DFT results

At the HSE06+D3(BJ) level, ordered AlP₀.₂₅As₀.₇₅ in Cm (on the lattice of Ga4PAs3) shows a calculated band gap of 2.15 eV.